Simulation summary

RPBE on rescaled r²SCAN geometries predicts that an unsupported 1.11-nm-thick nanosheet with (001) faces, made of orthorhombic nickel monosilicide (NiSi) [Pnma] (16 atomic layers, Si termination top and bottom, bulk-truncated d12(Si–Ni) = 0.59 Å, ordered O adatoms (5.9 nm⁻²) on the top face only, 300 K, I ∥ [010]) (remark: not checked against measurements) has a ballistic conductance divided by width (Gb/W) of 5.78 G₀/nm, a Sharvin conductance per unit area of 0.395 ×10¹⁵ S/m², an area-normalized ballistic conductance relative to bulk of 0.702, a fraction of bulk conductivity at the same constant scattering time of 0.578 and a ballistic conductance relative to the clean film along the same crystal direction of 0.755.
r²SCAN+rVV10 predicts that the etch step (*O)SiF3 + CF3(g) → *O• + SiF3(CF3)(g) (CF3• breaking the last Si-O back bond, from the Si side; once the site has reacted with 2 HF) on a-SiO2 with 4.1 F/nm² (four-coordinate silicon site, initial bond distances 1.56, 1.57 and 1.57 Å to fluorine and 1.60 Å to oxygen, 1.45 nm² cell) (remark: one patch of a glass that a learned potential made; one site of one small amorphous model; the surface is metastable, as it has a lower form) has a Bader charge on the reacting O atom in the transition state of -1.54 e, a Bader charge on the reacting Si atom in the transition state of 3.31 e and a Bader charge on the reacting C atom in the transition state of 1.40 e.